Q: What does harmonic phonons in HSE06 (as a correction to r²SCAN's) give for dilithium disulfide (Li<sub>2</sub>S<sub>2</sub>) (space group No. 136)?
A: The root-mean-square displacement of Li along one axis at 298 K by HSE06 is 0.141 Å and the mean frequency of Li's vibrations by HSE06 is 330 cm⁻¹.